MgO in Fm-3m was studied in GLLB-SC, where its calculated E<sub>g</sub>,dir − E<sub>g</sub> (GLLB-SC) equals 0.00 eV. Within GLLB-SC, orthorhombic Ge<sub>2</sub>ON<sub>2</sub> in Cmc2<sub>1</sub> is found to have a calculated E<sub>g</sub>,dir − E<sub>g</sub> (GLLB-SC) of 0.08 eV.